Simulation summary

At the r²SCAN level, an As dangling-bond site (back-bonded to one As, one Ga and one In) with the As replaced by O, near the Al₂O₃/As-terminated In₀.₅Ga₀.₅As(001) interface (in the In₀.₅Ga₀.₅As layer, 1.3 Å from its lower arsenic-terminated (001) boundary with Al₂O₃ (interface 2)) (remark: one site in one model; one charge is only metastable; the defect moves or rebonds away from this site; the same calculation in HSE06 missed its lab check) shows a (+2/0) charge transition level above the VBM of In₀.₅Ga₀.₅As of -0.81 eV, a (0/-1) charge transition level above the VBM of In₀.₅Ga₀.₅As of -0.06 eV and a (-1/-2) charge transition level above the VBM of In₀.₅Ga₀.₅As of 0.34 eV. At the TASK level, V_In near the interface of coherently strained In₀.₅Ga₀.₅As on InP(001) (In₀.₅Ga₀.₅As side of interface 1, depth 2.2 Å, 4 As first neighbours) (remark: one site in one model; one charge is only metastable; the defect moves or rebonds away from this site; the same calculation in HSE06 missed its lab check) shows a (+3/+2) charge transition level above the VBM of In₀.₅Ga₀.₅As of -0.04 eV, a (+3/+1) charge transition level above the VBM of In₀.₅Ga₀.₅As of -0.31 eV and a (+2/+1) charge transition level above the VBM of In₀.₅Ga₀.₅As of -0.57 eV.